[DFT-HSE06] H-adatom-decorated Co_W in isolated 1L 2H-WSe2 (remark: such sites, shapes and spins missed their lab check): d_NN(Co–Se), q = 0 = 2.32 Å, Bader charge of Co for the defect in charge state 0 = 0.42 e, d_NN(H–Se), q = 0 = 1.48 Å, vertical height of H above the outermost atomic layer of the monolayer, charge state 0 = 1.19 Å, Bader charge of H for the defect in charge state 0 = -0.10 e, overall spin moment when the charge is -1 = 1 Bohr magnetons
[DD-RSH-CAM] MgZn3Se4 (P-43m), Co_Mg, ordered phase of the alloy: minimum Co–Se interatomic distance in charge state 0 = 2.48 Å, off-center distance of the Co dopant, charge state 0 = 0.00 Å